Computed values

Q: What does DFT-r2SCAN give for a (3 0 1)-oriented surface of Zr₃Ni (Pnma) (spin polarization neglected)?
A: The surface energy σ is 1.81 J/m^2.

Task: estimate the DFT-r2SCAN result for a (112̄0)-oriented surface of LiCu₃Co₆O₁₂ (P3̄1m).
Answer: surface energy σ 1.28 J/m^2

Q: What does DFT-r2SCAN give for the (221) surface of ErPt3 (Pm-3m)?
A: The surface energy σ is 1.99 J/m^2.

Q: What does DFT-r2SCAN give for the (210) surface of SrCoGa6 (P4/mmm) (no spin)?
A: The surface energy σ is 1.05 J/m^2.

Q: What does DFT-r2SCAN give for a (202̄3)-oriented surface of ordered Hf₀.₂Ti₀.₈N (P6₃/mmc)?
A: The surface energy σ is 2.43 J/m^2.

Task: estimate the DFT-r2SCAN result for a (0 0 1)-oriented surface of Mn₃NiSb₃ (Pnma).
Answer: surface energy σ 0.88 J/m^2

Q: What does DFT-r2SCAN give for the (103) surface of Pb4Zr3TiO12 (I4mm)?
A: The surface energy σ is 0.96 J/m^2.

Q: What does DFT-r2SCAN give for the (001) surface of CaLaMgTaO6 (Pc)?
A: The surface energy σ is 1.44 J/m^2.